the aqueous conversion of [PbCl2(H2O)] (trigonal pyramidal, singlet) to [PbCl2(H2O)2] (seesaw, singlet), balanced by liquid water by ωB97M-V/SMD//B3LYP-D4 with no outer waters (remark: not checked against measurements) => standard ΔG at 25 °C 1.8 kJ/mol
the aqueous conversion of [RuO(O2)(OH)3]⁻ (trigonal bipyramidal, triplet, ligand bound by 1 O) to [RuO2(HO2)(OH)2]⁻ (trigonal bipyramidal, singlet, ligand bound by 1 O, protonated at O), balanced by liquid water; ligand, in any protonation state: peroxide by ωB97M-V/SMD//B3LYP-D4 with no outer waters (remark: not checked against measurements; a ligand is largely a radical, so the oxidation state is only formal) => standard ΔG at 25 °C 49.8 kJ/mol
aqueous conversion of [GeF(OH)3(H2O)] (trigonal bipyramidal, singlet) to [GeF(OH)3] (tetrahedral, singlet), atom balance closed with H2O(liq) by PBE0-D3(BJ)/SMD//B3LYP-D4 with no outer waters (remark: not checked against measurements) => standard ΔG at 25 °C -10.4 kJ/mol
the aqueous conversion of [Fe(C2H4NO2)(H2O)4]²⁺ (octahedral, sextet, ligand bound by 1 O on N and 1 carbonyl O, protonated at amide N) to [Fe(C2H4NO2)(H2O)5]²⁺ (pentagonal bipyramidal, sextet, ligand bound by 1 O on N and 1 carbonyl O, protonated at amide N), balanced by liquid water; ligand, in any protonation state: acetohydroxamate by LC-ωPBE-D3(BJ)/SMD//B3LYP-D4 with no outer waters (remark: not checked against measurements) => standard ΔG at 25 °C 31.1 kJ/mol
aqueous conversion of [Y(C2H3O2)(H2O)6]²⁺ (dodecahedral, singlet, ligand bound by 2 carboxyl O) to [Y(C2H3O2)(H2O)8]²⁺ (tricapped trigonal prismatic, singlet, ligand bound by 1 carboxyl O), balanced by liquid water; ligand, in any protonation state: acetate by PBE0-D3(BJ)/SMD//B3LYP-D4 with no outer waters (remark: not checked against measurements) => standard ΔG at 25 °C 22.7 kJ/mol
aqueous conversion of [Zn(C6H5O2)(H2O)4]⁺ (octahedral, singlet, ligand bound by 1 phenolic O and 1 phenolic OH, protonated at coordinated phenolic O) to [Zn(C6H5O2)(H2O)3]⁺ (trigonal bipyramidal, singlet, ligand bound by 1 phenolic O and 1 phenolic OH, protonated at coordinated phenolic O), balanced by liquid water; ligand, in any protonation state: catecholate by LC-ωPBE-D3(BJ)/SMD//B3LYP-D4 with no outer waters (remark: not checked against measurements) => standard ΔG at 25 °C 0.0 kJ/mol
aqueous conversion of [Co(C3H6NO2)(H2O)4]⁺ (octahedral, quartet, ligand bound by 1 amine N and 1 carboxyl O) to [Co(C3H7NO2)(OH)(H2O)4]⁺ (octahedral, quartet, ligand bound by 1 carboxyl O, protonated at amine N), balanced by liquid water; ligand, in any protonation state: β-alaninate by PBE0-D3(BJ)/SMD//B3LYP-D4 with no outer waters (remark: not checked against measurements) => standard ΔG at 25 °C 27.8 kJ/mol
the aqueous conversion of [Co(CN)(H2O)5]⁺ (octahedral, quartet, ligand bound by 1 C) to [Co(CN)(H2O)4]⁺ (trigonal bipyramidal, quartet, ligand bound by 1 C), balanced by liquid water; ligand, in any protonation state: cyanide by PBE0-D3(BJ)/SMD//B3LYP-D4 with no outer waters (remark: not checked against measurements) => standard ΔG at 25 °C 11.6 kJ/mol
the aqueous conversion of [La(HO2)2(H2O)5]⁺ (distorted tricapped trigonal prismatic, singlet, ligand bound by 2 O and 2 OH, protonated at coordinated O ×2) to [La(HO2)2(H2O)6]⁺ (capped square antiprismatic, singlet, ligand bound by 2 O and 1 OH, protonated at O and coordinated O), balanced by liquid water; ligand, in any protonation state: peroxide by PBE0-D3(BJ)/SMD//B3LYP-D4 with no outer waters (remark: not checked against measurements) => standard ΔG at 25 °C 18.6 kJ/mol
aqueous conversion of [NbO(NO3)(OH)2(H2O)2] (distorted octahedral, singlet, ligand bound by 1 O) to [NbO(NO3)(OH)2(H2O)2] (pentagonal bipyramidal, singlet, ligand bound by 2 O), ligand, in any protonation state: nitrate by ωB97M-V/SMD//B3LYP-D4 with no outer waters (remark: not checked against measurements) => standard ΔG at 25 °C 14.4 kJ/mol
aqueous conversion of [Sn(C2H6O7P2)(H2O)3] (roughly square pyramidal, singlet, ligand bound by 2 phosphoryl O, protonated at alcohol O and phosphoryl O ×2) to [Sn(C2H6O7P2)(H2O)] (seesaw, singlet, ligand bound by 1 alcohol OH and 2 phosphoryl O, protonated at coordinated alcohol O and phosphoryl O ×2), balanced by liquid water; ligand, in any protonation state: 1-hydroxyethane-1,1-diphosphonate by ωB97M-V/SMD//B3LYP-D4 with no outer waters (remark: not checked against measurements) => standard ΔG at 25 °C -8.2 kJ/mol
aqueous conversion of [Ce(NH3)(OH)(H2O)7]³⁺ (capped square antiprismatic, singlet) to [Ce(NH3)(OH)(H2O)6]³⁺ (square antiprismatic, singlet), atom balance closed with H2O(liq) by LC-ωPBE-D3(BJ)/SMD//B3LYP-D4 with no outer waters (remark: not checked against measurements) => standard ΔG at 25 °C -18.0 kJ/mol